Relaxed structures from a DFT study of interstitial Zn near the interface of amorphous SiO2 on amorphous InGaZnO4 (model 2)

They can include metastable forms and reference structures, such as a clean host or a free molecule. Learned potentials proposed many of the starting structures, and made any amorphous part.

A periodic cell (Ga20In20O150Si35Zn21, charge +2), relaxed in r2SCAN:
246
Lattice="11 0 0 0 11 0 0 0 26.7144" pbc="T T T"
In 8.341 5.592 0.041
In 0.008 9.017 0.122
O 3.571 9.011 0.078
Zn 8.978 1.152 0.224
O 6.955 1.374 0.203
O 7.13 3.88 0.548
Zn 10.701 3.526 0.701
O 6.803 6.896 0.713
O 6.804 9.441 0.943
Ga 2.742 10.396 1.002
O 9.742 10.54 0.998
O 1.781 1.013 1.111
Zn 5.954 0.153 1.204
Zn 2.67 7.517 1.22
O 9.825 7.818 1.355
O 4.002 6.233 1.674
O 9.449 2.378 1.78
O 1.514 9.291 1.825
O 4.244 10.965 1.941
O 0.984 4.174 2.08
O 9.059 5.264 2.05
Zn 2.166 2.45 2.232
Zn 10.755 6.439 2.313
In 8.497 9.17 2.275
Zn 10.345 0.728 2.532
In 7.823 3.383 2.593
In 5.772 6.621 2.56
O 1.538 6.887 2.879
O 3.511 3.317 3.137
In 2.859 5.266 3.186
O 6.568 1.936 3.422
O 7.512 7.583 3.45
O 0.691 1.708 3.577
O 6.761 5.029 3.643
Ga 4.583 10.211 3.619
O 8.937 10.775 3.562
Ga 1.641 8.6 3.651
Ga 8.516 5.915 3.807
O 3.529 8.725 3.776
O 6.402 10.162 3.816
In 0.067 3.68 3.893
Zn 4.806 2.346 4.152
O 9.117 3.93 4.396
O 4.452 6.222 4.41
O 10.155 6.534 4.359
Ga 7.371 0.661 4.532
O 3.873 0.57 4.663
Zn 1.895 0.745 4.733
O 0.876 10.001 4.651
O 1.543 4.673 5.126
Zn 6.938 8.588 5.131
Ga 5.73 5.116 5.345
Zn 9.918 10.658 5.289
Ga 3.719 7.667 5.472
O 1.778 7.761 5.55
O 8.776 1.275 5.678
O 4.574 3.612 5.706
O 5.092 8.943 5.955
O 8.505 9.369 5.998
O 6.634 6.699 6.13
Ga 2.751 3.649 6.186
In 0.236 6.316 6.184
O 6.296 0.928 6.273
O 2.19 1.877 6.297
O 7.048 4.194 6.392
In 9.032 3.246 6.464
Ga 1.135 9.421 6.53
In 4.499 10.916 6.628
O 0.037 10.94 6.928
O 3.964 6.633 7.033
O 9.529 5.317 7.059
Zn 6.125 2.715 7.301
Ga 7.736 5.776 7.324
O 2.753 9.84 7.268
Zn 7.957 0.48 7.412
Ga 0.813 1.48 7.526
O 10.85 3.031 7.516
Zn 5.56 7.68 7.537
O 10.891 8.287 7.476
Ga 9.061 8.783 7.627
O 2.77 4.103 7.955
O 8.027 2.316 8.165
O 1.062 6.075 8.233
Ga 2.965 5.955 8.403
O 8.164 7.378 8.368
O 4.423 0.627 8.608
O 8.399 10.129 8.733
Zn 0.141 4.441 8.844
Zn 3.334 2.481 8.892
O 5.38 3.065 9.027
O 5.414 8.809 9
O 1.674 1.389 9.136
O 7.197 5.202 9.057
In 3.504 9.726 9.235
Ga 0.657 7.801 9.276
O 2.568 7.74 9.564
O 4.202 5.791 9.807
Ga 8.697 6.149 9.832
Ga 8.61 2.705 9.856
Ga 5.657 4.648 9.935
O 0.493 9.571 10.044
O 9.972 1.488 10.125
Zn 9.8 10.548 10.062
O 9.487 4.38 10.192
O 10.291 7.077 10.24
In 6.94 8.903 10.376
In 5.28 1.367 10.473
Ga 0.69 1.96 10.565
O 1.026 3.807 10.791
O 3.658 2.621 10.864
O 7.358 2.142 11.116
O 3.459 10.597 11.102
Ga 3.69 7.08 11.155
O 7.85 7.092 11.182
O 6.061 10.63 11.312
O 8.677 9.718 11.511
Ga 2.722 3.909 11.668
O 5.904 4.729 11.758
O 5.301 7.895 11.845
In 1.535 10.109 11.771
Zn 10.556 4.655 11.953
O 0.881 1.096 12.146
O 2.979 5.674 12.229
In 9.633 7.939 12.256
O 2.694 8.255 12.299
In 7.577 0.366 12.489
Zn 6.955 3.394 12.681
O 10.769 6.302 12.843
In 6.674 6.4 12.789
In 4.348 9.643 12.818
Zn 1.447 7.041 13.195
O 0.273 9.072 13.3
O 2.548 3.424 13.43
O 6.166 1.864 13.474
O 8.092 4.75 13.529
O 10.339 3.459 13.612
O 8.13 7.611 13.81
O 2.424 10.472 13.828
O 8.972 0.724 13.851
In 0.939 2.096 13.946
O 5.634 10.506 14.163
In 3.444 5.07 14.276
O 5.245 6.244 14.386
Si 1.105 9.849 14.502
Si 9.187 4.12 14.583
Si 5.611 1.02 14.753
O 0.154 0.082 15.008
O 2.142 6.493 15.082
O 4.146 1.543 15.212
Si 9.509 10.99 15.155
Si 8.113 8.136 15.341
O 8.966 9.495 15.341
O 8.324 3.06 15.456
O 3.971 8.271 15.544
O 9.887 5.071 15.713
Si 5.256 7.285 15.669
O 6.539 8.226 15.738
O 1.658 2.5 15.772
O 1.372 8.893 15.765
O 6.596 1.185 16.039
Si 2.49 7.769 16.043
Si 3.191 2.429 16.151
O 3.908 4 16.152
O 9.178 0.795 16.504
Si 7.985 1.879 16.504
O 8.732 7.213 16.485
O 5.056 6.288 16.927
Si 9.429 5.884 17.044
Si 4.687 4.792 17.408
O 2.578 7.527 17.619
O 3.23 1.951 17.68
O 6.008 3.996 17.777
O 7.966 2.421 18.02
O 8.393 5.045 17.953
O 10.611 6.363 18.042
O 0.774 0.821 18.363
Si 7.452 3.865 18.502
O 3.703 4.83 18.658
Si 2.038 1.816 18.76
O 1.411 3.246 19.162
Si 2.619 7.952 19.18
O 9.848 9.835 19.195
O 3.017 9.499 19.419
Si 10.854 0.1 19.494
Si 10.873 6.65 19.622
O 1.167 7.597 19.775
O 2.858 1.133 19.989
O 3.689 7.065 19.989
O 7.356 3.911 20.103
Si 3.788 5.467 20.154
O 9.897 1.189 20.253
O 0.063 5.216 20.349
O 9.711 7.501 20.389
Si 1.189 4.068 20.543
Si 9.284 9.048 20.534
Si 2.541 10.633 20.486
O 0.937 10.516 20.571
O 5.194 5.193 20.837
O 7.694 9.062 20.899
O 2.571 4.808 20.976
Si 6.498 4.434 21.366
O 7.669 0.559 21.746
Si 9.282 0.689 21.667
O 0.784 2.989 21.652
O 9.789 10.074 21.791
O 3.153 10.436 21.947
Si 7.193 10.033 22.119
O 6.012 3.164 22.235
O 7.35 5.479 22.231
O 5.615 9.869 22.259
O 9.839 1.622 22.853
Si 0.368 2.235 23.007
Si 4.372 10.605 22.97
O 8.82 7.402 23.329
O 1.27 0.978 23.412
O 4.83 1.095 23.38
O 9.621 4.966 23.41
Si 8.272 5.865 23.486
Si 5.365 2.608 23.582
O 7.828 9.77 23.614
Zn 0.494 10.422 23.925
O 4.09 3.489 24.099
O 0.444 3.344 24.175
O 0.944 5.911 24.3
Si 8.81 8.684 24.287
O 3.876 9.833 24.305
Si 10.791 4.771 24.483
O 10.32 9.192 24.698
O 6.496 2.716 24.764
O 3.249 7.269 24.803
O 7.537 5.684 24.889
Si 4.058 8.588 25.298
Si 2.073 6.296 25.391
O 5.642 8.298 25.433
Si 3.454 3.454 25.587
O 2.381 2.252 25.73
O 8.232 8.316 25.769
O 2.749 4.884 25.925
O 1.348 10.609 25.882
O 10.222 4.812 26.035
Si 1.253 1.215 26.252
O 10.769 1.831 26.262
Si 6.3 2.801 26.372
Si 6.801 8.252 26.535
O 4.689 3.033 26.615
O 1.325 7.152 26.565

A periodic cell (Ga20In20O150Si35Zn21), relaxed in r2SCAN:
246
Lattice="11 0 0 0 11 0 0 0 26.7144" pbc="T T T"
In 0.024 9.01 0.132
O 3.497 9.045 0.138
Zn 9.002 1.119 0.248
O 7 1.457 0.161
In 8.412 5.807 0.162
O 7.217 3.982 0.554
Zn 10.706 3.49 0.655
O 6.749 7.005 0.765
O 6.827 9.592 0.984
O 9.764 10.5 0.983
Ga 2.577 10.513 1.113
O 9.729 7.732 1.249
Zn 2.676 7.554 1.271
Zn 6.078 0.381 1.457
O 3.971 6.225 1.682
O 4.248 0.003 1.835
O 9.505 2.362 1.776
Zn 2.342 2.528 1.789
O 1.457 9.164 1.826
O 1.008 4.036 2.038
O 1.615 0.825 2.13
O 9.079 5.285 2.121
In 8.507 9.168 2.301
Zn 10.696 6.505 2.394
Zn 10.555 0.711 2.458
In 7.874 3.394 2.593
In 5.728 6.636 2.603
O 3.604 3.328 2.908
O 1.49 6.81 2.924
O 6.559 1.826 3.196
In 2.854 5.222 3.2
O 7.485 7.591 3.482
Ga 4.527 10.197 3.498
O 8.93 10.785 3.537
O 6.734 5.009 3.643
Ga 1.611 8.552 3.665
O 3.514 8.691 3.716
O 6.342 10.142 3.767
In 0.066 3.607 3.856
Ga 8.484 5.925 3.879
Zn 4.8 2.337 4.013
O 0.153 1.611 4.231
Zn 1.899 0.795 4.298
O 9.112 4.023 4.409
O 4.438 6.224 4.427
O 10.076 6.688 4.427
O 3.839 0.588 4.504
Ga 7.338 0.611 4.458
O 0.899 9.988 4.628
O 1.574 4.621 5.081
Zn 6.877 8.632 5.14
Zn 10.075 0.077 5.158
Ga 5.72 5.105 5.343
Ga 3.708 7.676 5.474
O 8.616 1.335 5.631
O 4.573 3.585 5.583
O 1.783 7.754 5.554
O 5.015 8.986 5.97
Ga 2.775 3.582 6.144
In 0.246 6.31 6.147
O 6.643 6.706 6.133
O 8.296 9.555 6.107
O 6.169 0.945 6.204
O 2.343 1.769 6.284
In 9.025 3.227 6.435
O 7.027 4.2 6.428
In 4.293 0.05 6.526
Ga 1.075 9.46 6.482
O 10.968 10.955 6.94
O 3.977 6.638 7.045
O 9.539 5.287 7.138
Zn 7.857 0.369 7.294
Zn 6.137 2.659 7.281
Ga 7.722 5.773 7.344
O 2.676 9.864 7.276
Ga 0.882 1.462 7.434
O 10.885 3.002 7.426
Zn 5.558 7.726 7.508
O 10.862 8.296 7.458
Ga 9.042 8.818 7.587
O 2.818 4.082 7.902
O 8.038 2.241 8.138
O 1.07 6.072 8.208
Ga 2.971 5.917 8.379
O 8.192 7.386 8.373
O 4.423 0.605 8.588
Zn 10.989 4.489 8.681
O 8.372 10.112 8.792
Zn 3.341 2.478 8.882
O 5.408 3.039 9.023
O 1.662 1.413 9.106
O 7.187 5.223 9.093
O 5.413 8.727 9.066
Ga 0.666 7.796 9.243
In 3.531 9.7 9.184
O 2.579 7.729 9.566
Ga 8.601 2.687 9.816
O 4.159 5.724 9.832
Ga 8.712 6.16 9.831
Ga 5.649 4.622 9.941
O 0.516 9.558 10.045
Zn 9.849 10.557 10.008
O 9.958 1.492 10.185
O 9.494 4.369 10.164
O 10.33 7.052 10.256
In 7.042 8.939 10.3
In 5.27 1.315 10.443
Ga 0.69 1.985 10.535
O 3.686 2.624 10.863
O 1.046 3.8 10.862
O 7.361 2.152 11.113
Ga 3.699 7.08 11.133
O 3.507 10.597 11.069
O 7.889 7.116 11.198
O 6.114 10.608 11.34
O 8.755 9.734 11.529
Ga 2.75 3.912 11.67
O 5.9 4.731 11.779
In 1.58 10.114 11.752
Zn 10.589 4.678 11.92
O 5.306 7.85 11.876
O 0.91 1.095 12.119
O 2.975 5.69 12.246
In 9.671 7.943 12.255
O 2.718 8.273 12.295
In 7.686 0.407 12.42
Zn 6.931 3.382 12.682
In 6.696 6.412 12.783
In 4.426 9.646 12.754
O 10.783 6.296 12.879
Zn 1.469 7.054 13.173
O 0.316 9.062 13.328
O 6.229 1.811 13.499
O 2.627 3.419 13.452
O 10.354 3.46 13.631
O 8.084 4.729 13.562
O 2.454 10.504 13.817
O 8.989 0.722 13.89
In 0.978 2.107 13.899
O 8.176 7.583 13.854
O 5.598 10.455 14.232
In 3.49 5.103 14.254
O 5.301 6.239 14.438
Si 1.154 9.863 14.501
Si 9.19 4.095 14.593
Si 5.643 0.976 14.766
O 0.187 0.076 15.03
O 2.189 6.512 15.101
O 4.193 1.557 15.228
Si 9.547 10.983 15.175
Si 8.185 8.111 15.379
O 9.003 9.489 15.382
O 8.323 3.035 15.474
Si 5.322 7.256 15.732
O 4.045 8.25 15.654
O 1.667 2.48 15.753
O 9.876 5.017 15.769
O 6.623 8.168 15.835
O 1.455 8.93 15.785
O 6.617 1.143 16.073
Si 3.203 2.44 16.12
Si 2.538 7.776 16.067
O 3.915 4.011 16.159
O 9.21 0.785 16.535
Si 8.001 1.853 16.518
O 8.868 7.23 16.537
O 5.126 6.244 16.989
Si 9.421 5.833 17.091
Si 4.681 4.761 17.435
O 3.227 1.988 17.665
O 2.561 7.517 17.655
O 5.945 3.91 17.887
O 7.981 2.412 18.038
O 8.287 5.057 17.951
O 10.589 6.185 18.168
O 0.805 0.789 18.382
Si 7.425 3.832 18.543
O 3.661 4.839 18.666
Si 2.067 1.799 18.756
Si 2.6 7.92 19.215
O 1.414 3.191 19.256
O 9.921 9.784 19.251
Si 10.9 0.076 19.526
O 3.02 9.459 19.485
Si 10.887 6.55 19.719
O 1.148 7.552 19.811
O 2.935 1.107 19.943
O 3.662 7.042 20.042
O 7.389 3.871 20.159
Si 3.821 5.448 20.164
O 9.946 1.15 20.3
O 0.152 5.153 20.517
O 9.719 7.436 20.455
Si 2.601 10.643 20.512
Si 9.319 8.996 20.572
O 0.993 10.557 20.631
Si 1.281 3.988 20.659
O 5.275 5.241 20.762
O 7.734 9.081 20.93
O 2.676 4.726 21.042
Si 6.504 4.432 21.398
Si 9.382 0.644 21.733
O 7.768 0.561 21.795
O 0.991 2.854 21.78
O 9.863 10.006 21.836
O 3.202 10.568 21.984
Si 7.225 10.05 22.159
O 5.876 3.213 22.252
O 7.342 5.444 22.311
O 5.641 9.887 22.254
O 10.008 1.546 22.904
Si 4.42 10.616 23.027
Si 0.444 2.276 23.178
Zn 0.607 9.368 23.281
O 4.942 1.078 23.446
O 9.644 5.054 23.432
O 8.754 7.454 23.36
Si 5.334 2.629 23.643
Si 8.259 5.899 23.559
O 7.84 9.816 23.65
O 1.301 1.158 24.015
O 3.96 3.344 24.181
O 0.47 3.484 24.223
O 0.971 6.009 24.296
O 3.865 9.859 24.325
Si 8.781 8.714 24.368
Si 10.795 4.907 24.536
O 10.303 9.187 24.744
O 6.49 2.865 24.762
O 3.286 7.311 24.83
O 7.59 5.72 24.982
Si 2.099 6.36 25.414
Si 4.027 8.657 25.392
O 5.622 8.414 25.488
Si 1.188 1.25 25.671
Si 3.468 3.491 25.721
O 8.169 8.366 25.817
O 2.757 4.93 25.924
O 10.248 4.903 26.073
O 10.768 1.817 26.187
O 2.376 2.328 26.208
O 1.521 10.774 26.242
Si 6.382 2.909 26.392
O 1.327 7.17 26.579
Si 6.752 8.383 26.621
O 4.764 3.147 26.662

A periodic cell (Ga20In20O150Si35Zn21), relaxed in r2SCAN:
246
Lattice="11 0 0 0 11 0 0 0 26.7144" pbc="T T T"
O 6.991 1.436 0.131
In 8.419 5.778 0.133
O 3.507 9.04 0.127
In 10.99 8.999 0.075
Zn 9.015 1.128 0.236
O 7.237 3.949 0.545
Zn 10.719 3.482 0.632
O 6.731 6.928 0.739
O 6.789 9.499 0.932
O 9.74 10.501 0.973
Zn 5.914 0.211 1.057
Ga 2.536 10.501 1.094
Zn 2.667 7.551 1.248
O 9.711 7.749 1.252
O 3.966 6.229 1.679
O 4.218 0.022 1.796
O 9.518 2.371 1.777
Zn 2.34 2.524 1.753
O 1.435 9.152 1.806
O 1.011 4.043 2.022
O 1.607 0.821 2.137
O 9.082 5.293 2.115
In 8.487 9.197 2.274
Zn 10.698 6.534 2.37
Zn 10.55 0.706 2.451
In 7.887 3.411 2.595
In 5.725 6.646 2.591
O 3.554 3.317 2.938
O 1.486 6.815 2.931
In 2.845 5.228 3.186
O 6.586 1.952 3.324
O 7.475 7.617 3.459
Ga 4.552 10.237 3.468
O 8.936 10.799 3.529
O 6.744 5.044 3.642
Ga 1.62 8.568 3.643
O 3.523 8.731 3.7
In 0.063 3.603 3.822
O 6.356 10.165 3.758
Ga 8.486 5.954 3.857
Zn 4.811 2.374 4.015
O 0.157 1.621 4.24
Zn 1.906 0.807 4.271
Ga 7.349 0.645 4.431
O 9.134 4.047 4.411
O 4.434 6.242 4.413
O 10.067 6.718 4.423
O 3.847 0.609 4.485
O 0.905 9.997 4.614
O 1.55 4.631 5.077
Zn 6.877 8.661 5.119
Zn 10.075 0.079 5.152
Ga 5.722 5.126 5.331
Ga 3.712 7.698 5.454
O 1.786 7.765 5.542
O 8.621 1.332 5.64
O 4.562 3.622 5.588
O 5.019 9 5.961
Ga 2.764 3.6 6.133
In 0.243 6.322 6.127
O 6.644 6.72 6.122
O 8.303 9.559 6.094
O 6.166 0.953 6.222
O 2.354 1.783 6.279
In 9.024 3.232 6.42
O 7.031 4.213 6.411
In 4.29 0.066 6.509
Ga 1.08 9.468 6.463
O 10.975 10.959 6.93
O 3.973 6.655 7.029
O 9.543 5.297 7.125
Zn 7.848 0.376 7.284
Zn 6.138 2.674 7.264
Ga 7.726 5.783 7.325
O 2.68 9.874 7.26
Ga 0.883 1.47 7.415
O 10.883 3.008 7.415
O 10.862 8.306 7.442
Zn 5.56 7.737 7.49
Ga 9.042 8.827 7.574
O 2.801 4.098 7.893
O 8.034 2.257 8.129
O 1.063 6.085 8.186
Ga 2.965 5.935 8.36
O 8.194 7.393 8.357
O 4.415 0.613 8.581
Zn 10.992 4.496 8.666
O 8.365 10.117 8.78
Zn 3.333 2.489 8.863
O 5.397 3.054 9.002
O 1.657 1.42 9.089
O 7.182 5.235 9.072
O 5.41 8.73 9.052
Ga 0.657 7.806 9.225
In 3.531 9.708 9.168
O 2.569 7.741 9.548
Ga 8.594 2.695 9.806
O 4.152 5.739 9.813
Ga 8.706 6.167 9.815
Ga 5.643 4.636 9.918
O 0.497 9.565 10.032
Zn 9.833 10.568 10.005
O 9.487 4.378 10.148
O 9.952 1.501 10.171
O 10.325 7.057 10.238
In 7.033 8.945 10.289
In 5.267 1.331 10.423
Ga 0.685 1.991 10.516
O 3.679 2.63 10.845
O 1.04 3.808 10.835
O 7.348 2.156 11.096
Ga 3.689 7.083 11.121
O 3.492 10.594 11.055
O 7.878 7.121 11.179
O 6.099 10.618 11.313
O 8.736 9.738 11.517
Ga 2.741 3.916 11.652
In 1.567 10.116 11.735
O 5.893 4.738 11.753
Zn 10.581 4.681 11.904
O 5.296 7.859 11.86
O 0.905 1.1 12.098
O 2.971 5.691 12.231
In 9.66 7.947 12.241
O 2.704 8.271 12.278
In 7.653 0.405 12.419
Zn 6.918 3.388 12.665
In 4.404 9.646 12.746
In 6.685 6.415 12.765
O 10.775 6.301 12.858
Zn 1.459 7.056 13.168
O 0.304 9.065 13.305
O 2.608 3.422 13.429
O 6.201 1.824 13.478
O 8.074 4.737 13.529
O 10.34 3.466 13.603
O 8.165 7.585 13.831
O 2.443 10.5 13.796
O 8.988 0.728 13.855
In 0.958 2.11 13.88
In 3.47 5.098 14.248
O 5.594 10.467 14.2
O 5.287 6.232 14.413
Si 1.142 9.863 14.483
Si 9.173 4.099 14.568
Si 5.62 0.986 14.748
O 0.174 0.078 15.004
O 2.175 6.514 15.087
Si 9.533 10.989 15.148
O 4.168 1.554 15.213
O 8.981 9.498 15.346
O 8.299 3.034 15.432
Si 8.174 8.113 15.358
O 4.034 8.249 15.616
O 1.645 2.486 15.727
O 9.853 5.016 15.745
Si 5.307 7.25 15.708
O 6.61 8.161 15.808
O 1.443 8.93 15.762
O 6.6 1.149 16.047
Si 3.177 2.436 16.11
O 3.891 4.008 16.141
Si 2.529 7.78 16.054
O 9.194 0.794 16.501
Si 7.985 1.861 16.491
O 8.867 7.237 16.509
O 5.104 6.238 16.961
Si 9.401 5.832 17.072
Si 4.656 4.759 17.421
O 2.569 7.537 17.639
O 3.192 1.985 17.651
O 5.919 3.902 17.864
O 8.246 5.068 17.914
O 7.969 2.424 18.006
O 10.569 6.162 18.147
O 0.769 0.796 18.366
Si 7.401 3.836 18.519
O 3.636 4.843 18.647
Si 2.033 1.796 18.749
O 1.389 3.196 19.24
Si 2.583 7.926 19.209
O 9.893 9.785 19.213
Si 10.868 0.076 19.516
O 3 9.461 19.49
Si 10.859 6.548 19.699
O 1.124 7.544 19.768
O 2.907 1.105 19.928
O 3.643 7.041 20.029
O 7.365 3.865 20.132
Si 3.795 5.447 20.151
O 9.915 1.151 20.291
O 9.681 7.435 20.405
O 0.125 5.154 20.504
Si 9.286 9 20.542
Si 2.569 10.645 20.516
Si 1.254 3.989 20.647
O 0.965 10.562 20.613
O 5.251 5.226 20.741
O 7.694 9.072 20.898
O 2.652 4.726 21.026
Si 6.479 4.415 21.377
Si 9.372 0.617 21.729
O 7.751 0.557 21.813
O 0.976 2.855 21.769
O 9.812 9.995 21.787
O 3.197 10.598 21.977
Si 7.22 10.034 22.15
O 5.851 3.195 22.233
O 7.322 5.417 22.293
O 5.632 9.88 22.251
O 10.013 1.517 22.897
Si 4.412 10.608 23.018
Si 0.443 2.252 23.162
O 8.737 7.421 23.331
Zn 0.83 8.87 23.27
O 9.629 5.028 23.415
O 4.941 1.062 23.47
Si 8.243 5.874 23.537
Si 5.326 2.616 23.63
O 7.829 9.776 23.644
O 1.339 1.18 24.009
O 3.955 3.334 24.181
O 0.447 3.458 24.216
O 0.964 5.972 24.297
Si 8.797 8.681 24.341
O 3.869 9.845 24.32
Si 10.778 4.88 24.517
O 6.485 2.866 24.747
O 3.268 7.277 24.836
O 10.304 9.13 24.75
O 7.576 5.676 24.961
Si 2.082 6.33 25.419
Si 4.007 8.63 25.371
O 5.598 8.346 25.453
Si 1.191 1.242 25.648
Si 3.467 3.476 25.718
O 8.157 8.284 25.782
O 2.752 4.907 25.937
O 10.237 4.885 26.061
O 10.776 1.81 26.187
O 2.381 2.314 26.227
O 1.514 10.771 26.237
Si 6.382 2.905 26.374
O 1.311 7.13 26.593
Si 6.74 8.284 26.564
O 4.768 3.134 26.662

A periodic cell (Ga20In20O150Si35Zn21, charge +1, net moment 1 μB), relaxed in r2SCAN:
246
Lattice="11 0 0 0 11 0 0 0 26.7144" pbc="T T T"
O 6.97 1.436 0.137
In 8.4 5.748 0.132
O 3.505 9.046 0.127
In 10.99 9.011 0.115
Zn 8.993 1.139 0.243
Zn 10.712 3.486 0.645
O 7.217 3.944 0.551
O 6.736 6.925 0.743
O 6.786 9.499 0.935
O 9.727 10.509 0.964
Zn 5.917 0.216 1.095
Ga 2.538 10.506 1.099
Zn 2.663 7.553 1.248
O 9.715 7.768 1.276
O 3.965 6.234 1.673
O 4.212 0.019 1.809
O 9.504 2.373 1.774
Zn 2.337 2.526 1.772
O 1.437 9.159 1.812
O 1.004 4.043 2.031
O 1.599 0.826 2.123
O 9.079 5.294 2.108
In 8.474 9.202 2.287
Zn 10.691 6.531 2.38
Zn 10.543 0.713 2.454
In 7.879 3.406 2.607
In 5.722 6.64 2.594
O 3.564 3.329 2.93
O 1.487 6.817 2.917
In 2.845 5.233 3.189
O 6.576 1.944 3.32
O 7.472 7.613 3.459
Ga 4.55 10.232 3.481
O 8.935 10.805 3.525
O 6.744 5.042 3.642
Ga 1.62 8.564 3.651
O 3.522 8.725 3.698
O 6.359 10.165 3.75
In 0.064 3.606 3.836
Ga 8.482 5.95 3.859
Zn 4.804 2.374 4.022
O 0.153 1.62 4.23
Zn 1.902 0.808 4.292
Ga 7.34 0.647 4.444
O 9.13 4.043 4.406
O 4.435 6.242 4.406
O 10.071 6.705 4.417
O 3.845 0.607 4.491
O 0.904 9.996 4.614
O 1.549 4.634 5.071
Zn 6.879 8.658 5.125
Zn 10.068 0.073 5.155
Ga 5.716 5.126 5.337
Ga 3.711 7.697 5.455
O 1.783 7.759 5.535
O 8.624 1.338 5.638
O 4.552 3.626 5.582
O 5.022 8.999 5.952
Ga 2.757 3.604 6.138
In 0.233 6.327 6.14
O 6.643 6.718 6.115
O 8.316 9.557 6.082
O 6.173 0.95 6.215
O 2.34 1.788 6.265
In 9.025 3.237 6.428
O 7.026 4.209 6.407
In 4.299 0.059 6.514
Ga 1.079 9.47 6.465
O 10.976 10.962 6.926
O 3.977 6.647 7.018
O 9.539 5.299 7.107
Zn 7.861 0.38 7.291
Zn 6.146 2.67 7.272
Ga 7.725 5.783 7.323
O 2.686 9.866 7.252
Ga 0.879 1.474 7.416
O 10.889 3.018 7.41
O 10.861 8.304 7.433
Zn 5.56 7.732 7.489
Ga 9.04 8.826 7.573
O 2.798 4.101 7.896
O 8.037 2.257 8.129
O 1.062 6.082 8.181
O 8.192 7.39 8.35
Ga 2.967 5.942 8.36
O 4.415 0.613 8.575
Zn 0.024 4.48 8.696
O 8.367 10.116 8.774
Zn 3.335 2.492 8.865
O 5.397 3.052 9.001
O 5.411 8.736 9.04
O 1.662 1.421 9.083
O 7.188 5.228 9.066
Ga 0.658 7.806 9.225
In 3.53 9.707 9.168
O 2.571 7.735 9.534
Ga 8.598 2.69 9.81
O 4.165 5.745 9.803
Ga 8.709 6.162 9.812
Ga 5.649 4.634 9.918
O 0.502 9.566 10.022
Zn 9.829 10.561 10.009
O 9.491 4.373 10.145
O 9.959 1.496 10.158
O 10.324 7.058 10.23
In 7.024 8.936 10.296
In 5.268 1.331 10.425
Ga 0.69 1.982 10.516
O 3.679 2.627 10.843
O 1.039 3.807 10.816
O 3.49 10.592 11.05
O 7.351 2.149 11.094
Ga 3.699 7.078 11.118
O 7.88 7.113 11.175
O 6.095 10.617 11.305
O 8.73 9.731 11.513
Ga 2.737 3.91 11.651
In 1.566 10.111 11.732
O 5.902 4.735 11.75
Zn 10.58 4.669 11.908
O 5.305 7.861 11.85
O 0.909 1.097 12.098
O 2.979 5.683 12.223
In 9.659 7.941 12.241
O 2.708 8.264 12.265
In 7.643 0.394 12.426
Zn 6.927 3.385 12.665
In 4.401 9.643 12.745
O 10.779 6.295 12.847
In 6.69 6.41 12.767
Zn 1.464 7.047 13.157
O 0.307 9.06 13.295
O 2.598 3.419 13.426
O 6.204 1.824 13.475
O 8.08 4.731 13.534
O 10.344 3.46 13.604
O 8.169 7.579 13.83
O 2.448 10.487 13.791
O 8.983 0.715 13.857
In 0.958 2.1 13.888
In 3.474 5.089 14.244
O 5.611 10.463 14.183
O 5.283 6.232 14.406
Si 1.143 9.854 14.476
Si 9.18 4.094 14.572
Si 5.629 0.98 14.743
O 0.178 0.073 14.996
O 2.177 6.506 15.076
Si 9.536 10.978 15.147
O 4.173 1.538 15.208
O 8.312 3.029 15.442
Si 8.173 8.106 15.358
O 8.995 9.483 15.351
O 4.031 8.246 15.619
O 1.656 2.472 15.735
O 9.864 5.015 15.747
Si 5.306 7.249 15.703
O 6.607 8.163 15.799
O 1.438 8.919 15.756
O 6.608 1.141 16.043
Si 2.525 7.771 16.045
Si 3.19 2.424 16.108
O 3.904 3.995 16.136
O 9.201 0.781 16.503
Si 7.992 1.85 16.492
O 8.85 7.223 16.516
O 5.107 6.234 16.955
Si 9.407 5.828 17.074
Si 4.669 4.752 17.413
O 2.552 7.52 17.633
O 3.214 1.97 17.651
O 5.935 3.903 17.862
O 8.275 5.049 17.932
O 7.972 2.406 18.011
O 10.575 6.181 18.149
O 0.793 0.776 18.377
Si 7.413 3.823 18.521
O 3.647 4.832 18.64
Si 2.057 1.786 18.748
O 1.404 3.179 19.241
Si 2.589 7.914 19.195
O 9.91 9.774 19.247
Si 10.889 0.066 19.522
O 3.004 9.453 19.474
Si 10.876 6.54 19.7
O 1.137 7.544 19.789
O 2.925 1.097 19.937
O 3.651 7.035 20.018
O 7.374 3.85 20.137
Si 3.809 5.441 20.139
O 9.93 1.136 20.3
O 9.709 7.422 20.443
O 0.141 5.143 20.498
Si 2.589 10.632 20.505
Si 1.273 3.982 20.641
Si 9.309 8.981 20.563
O 0.98 10.552 20.632
O 5.265 5.231 20.732
O 7.726 9.071 20.925
O 2.668 4.719 21.022
Si 6.488 4.419 21.371
Si 9.376 0.631 21.735
O 7.764 0.545 21.817
O 0.985 2.849 21.769
O 9.855 9.987 21.838
O 3.183 10.551 21.982
O 5.855 3.211 22.24
O 5.628 9.886 22.241
Si 7.214 10.032 22.156
O 7.331 5.429 22.284
O 10.012 1.529 22.904
Si 4.409 10.611 23.014
Si 0.447 2.267 23.164
Zn 0.568 9.375 23.238
O 8.769 7.412 23.345
O 4.919 1.076 23.439
O 9.624 5 23.419
Si 8.249 5.864 23.534
Si 5.31 2.628 23.626
O 7.814 9.766 23.65
O 1.302 1.151 24.01
O 3.938 3.344 24.175
O 0.479 3.47 24.219
O 0.936 6.006 24.287
Si 8.775 8.672 24.35
O 3.879 9.859 24.328
Si 10.78 4.883 24.518
O 10.285 9.172 24.736
O 6.463 2.86 24.754
O 3.241 7.311 24.814
O 7.573 5.683 24.956
Si 2.063 6.356 25.404
Si 4.01 8.637 25.373
O 5.598 8.335 25.459
Si 1.174 1.248 25.66
Si 3.445 3.493 25.711
O 8.166 8.289 25.797
O 2.729 4.929 25.92
O 10.238 4.884 26.061
O 10.758 1.818 26.183
O 2.363 2.323 26.215
O 1.496 10.768 26.235
Si 6.356 2.903 26.38
O 1.298 7.168 26.577
Si 6.739 8.282 26.574
O 4.743 3.15 26.661
